DFT results

## tetragonal SrSnO3 (space group I4/mcm)
r²SCAN results
energy at which optical absorption first reaches 10 per micrometre: 4.128 eV
589 nm reflectivity: 11.41 %
RI at 589 nm: 2.020
imaginary refractive index (589 nm): 0.000
RI at 193 nm: 2.302
imaginary refractive index (193 nm): 0.332